compound, space group, theory, remark, enthalpy of mixing ΔH_mix from the P63/mmc end members Ru3Ge and Ru3Ga [meV atom⁻¹]
GaRu6Ge, "P-6m2, #187", LDA, doubtful: the cell and its end members may not have kept one structure, 0.217